{"compound": "NbSi7C8", "space_group": "R3m, no. 160", "method": "GFN1-xTB (tight binding)", "density of states N(E) averaged over approximately EF ± 0.4 eV [states/eV per atom]": 0.228}
{"compound": "Cd3MgZn2O6", "space_group": "P31m, no. 157", "system": "+1% uniaxial strain along [11-20], other dimensions held", "method": "r²SCAN+D3(BJ)-ATM", "strain energy per atom [meV/atom]": 0.634, "stress along the uniaxial loading direction (positive for tension) [GPa]": 1.461}